Calculated properties

compound	space group	case	theory	remark	result
beta-Ga2O3	C2/m	Pt on Ga's site, octahedral Ga site, charge +1, no free-carrier scattering, 1e20 defects/cm³	r²SCAN + T-matrix and Boltzmann transport	this method missed its lab check on dopants that give free carriers; the defect's scattering is probably a little low	mean inverse phonon lifetime at 1.5 THz from defect-induced force-constant changes alone 0.55 ns⁻¹; mean inverse phonon lifetime at 2 THz from defect-induced force-constant changes alone 2.2 ns⁻¹; mean inverse phonon lifetime at 3 THz from defect-induced force-constant changes alone 9.4 ns⁻¹; mean inverse phonon lifetime at 4 THz from defect-induced force-constant changes alone 33 ns⁻¹; mean inverse phonon lifetime at 6 THz from defect-induced force-constant changes alone 49 ns⁻¹
carbon	Fd3̄m, #227	interstitial As (Asᵢ), q = +1, S = 2/2, without phonon–carrier scattering, n_def = 1×10²⁰ cm⁻³	HSE06 (partly with r²SCAN force constants) + T-matrix and Boltzmann transport	the same calculation in r2SCAN missed its lab check on dopants that give free carriers; leaves out scattering by the defect's spin or reorientation; from a small supercell, whose images affect the defect strongly	mean inverse phonon lifetime at 4 THz from defect-induced force-constant changes alone 2.2 ns⁻¹; mean inverse phonon lifetime at 6 THz from defect-induced force-constant changes alone 18 ns⁻¹; mean inverse phonon lifetime at 8 THz from defect-induced force-constant changes alone 170 ns⁻¹; mean inverse phonon lifetime at 12 THz from defect-induced force-constant changes alone 150 ns⁻¹; mean inverse phonon lifetime at 16 THz from defect-induced force-constant changes alone 190 ns⁻¹; mean inverse phonon lifetime at 24 THz from defect-induced force-constant changes alone 140 ns⁻¹
BN	F-43m	Al on B's site, neutral, 1e20 defects/cm³	HSE06 (partly with r²SCAN force constants) + T-matrix and Boltzmann transport	the same calculation in r2SCAN missed its lab check	mean inverse phonon lifetime at 3 THz from defect-induced force-constant changes alone 0.054 ns⁻¹; mean inverse phonon lifetime at 4 THz from defect-induced force-constant changes alone 0.18 ns⁻¹; mean inverse phonon lifetime at 6 THz from defect-induced force-constant changes alone 1.0 ns⁻¹; mean inverse phonon lifetime at 8 THz from defect-induced force-constant changes alone 4.2 ns⁻¹; mean inverse phonon lifetime at 12 THz from defect-induced force-constant changes alone 50 ns⁻¹; mean inverse phonon lifetime at 16 THz from defect-induced force-constant changes alone 100 ns⁻¹
cubic boron arsenide	F4̄3m, #216	N substitutional on As (N_As), q = -1, S = 1/2, N relaxed off-site, no electron-phonon scattering, defect density 1e20 cm⁻³	PBEsol (partly with r²SCAN force constants) + T-matrix and Boltzmann transport	the same calculation in r2SCAN missed its lab check on dopants that give free carriers; leaves out scattering by the defect's spin or reorientation; from a small supercell, whose images affect the defect strongly	mean inverse phonon lifetime at 1.5 THz from defect-induced force-constant changes alone 0.47 ns⁻¹; mean inverse phonon lifetime at 2 THz from defect-induced force-constant changes alone 1.7 ns⁻¹; mean inverse phonon lifetime at 3 THz from defect-induced force-constant changes alone 15 ns⁻¹; mean inverse phonon lifetime at 4 THz from defect-induced force-constant changes alone 73 ns⁻¹; mean inverse phonon lifetime at 6 THz from defect-induced force-constant changes alone 54 ns⁻¹; mean inverse phonon lifetime at 8 THz from defect-induced force-constant changes alone 57 ns⁻¹
indium arsenide	-	Ca substitutional on In (Ca_In), defect charge -1, concentration 1e20 cm⁻³, carrier-phonon scattering not included	r²SCAN + T-matrix and Boltzmann transport	this method missed its lab check on dopants that give free carriers; the defect's scattering is probably a little low; the host's gap nearly or wholly closes in this functional	mean inverse phonon lifetime at 0.5 THz from defect-induced force-constant changes alone 0.41 ns⁻¹; mean inverse phonon lifetime at 1 THz from defect-induced force-constant changes alone 49 ns⁻¹; mean inverse phonon lifetime at 1.5 THz from defect-induced force-constant changes alone 66 ns⁻¹; mean inverse phonon lifetime at 2 THz from defect-induced force-constant changes alone 39 ns⁻¹
wurtzite AlN	P63mc	interstitial P, charge -1, no free-carrier scattering, 1e20 defects/cm³	PBEsol (partly with r²SCAN force constants) + T-matrix and Boltzmann transport	the same calculation in r2SCAN missed its lab check on dopants that give free carriers; the defect's scattering is probably a little low	mean inverse phonon lifetime at 2 THz from defect-induced force-constant changes alone 8.9 ns⁻¹; mean inverse phonon lifetime at 3 THz from defect-induced force-constant changes alone 190 ns⁻¹; mean inverse phonon lifetime at 4 THz from defect-induced force-constant changes alone 200 ns⁻¹; mean inverse phonon lifetime at 6 THz from defect-induced force-constant changes alone 180 ns⁻¹; mean inverse phonon lifetime at 8 THz from defect-induced force-constant changes alone 190 ns⁻¹; mean inverse phonon lifetime at 12 THz from defect-induced force-constant changes alone 150 ns⁻¹
gallium nitride	-	interstitial Ni (Niᵢ), q = +2, S = 2/2, without phonon–carrier scattering, n_def = 1×10²⁰ cm⁻³	r²SCAN + T-matrix and Boltzmann transport	this method missed its lab check on dopants that give free carriers; the defect's scattering is probably a little low; leaves out scattering by the defect's spin or reorientation	mean inverse phonon lifetime at 1 THz from defect-induced force-constant changes alone 0.027 ns⁻¹; mean inverse phonon lifetime at 1.5 THz from defect-induced force-constant changes alone 0.17 ns⁻¹; mean inverse phonon lifetime at 2 THz from defect-induced force-constant changes alone 0.71 ns⁻¹; mean inverse phonon lifetime at 3 THz from defect-induced force-constant changes alone 9.1 ns⁻¹; mean inverse phonon lifetime at 4 THz from defect-induced force-constant changes alone 110 ns⁻¹; mean inverse phonon lifetime at 6 THz from defect-induced force-constant changes alone 95 ns⁻¹
4H-SiC	P63mc	interstitial Cu, 4H polytype, charge +1, no free-carrier scattering, 1e20 defects/cm³	r²SCAN + T-matrix and Boltzmann transport	this method missed its lab check on dopants that give free carriers; the defect's scattering is probably a little low	mean inverse phonon lifetime at 2 THz from defect-induced force-constant changes alone 0.082 ns⁻¹; mean inverse phonon lifetime at 3 THz from defect-induced force-constant changes alone 0.46 ns⁻¹; mean inverse phonon lifetime at 4 THz from defect-induced force-constant changes alone 1.7 ns⁻¹; mean inverse phonon lifetime at 6 THz from defect-induced force-constant changes alone 12 ns⁻¹; mean inverse phonon lifetime at 8 THz from defect-induced force-constant changes alone 57 ns⁻¹; mean inverse phonon lifetime at 12 THz from defect-induced force-constant changes alone 100 ns⁻¹